Calculated properties

At the GFN1-xTB (tight binding) level, SnSi4C5 [P3m1] (+1% biaxial strain in the (11-20) plane) shows a wavenumber of the lowest-lying optical phonon at the Brillouin zone centre (negative if imaginary) of 89.42 cm-1.

At the PET-OMat-S (machine-learned potential) level, IrPt3Ge4 [Pm] shows a wavenumber of the lowest-lying optical phonon at the Brillouin zone centre (negative if imaginary) of 46.73 cm-1.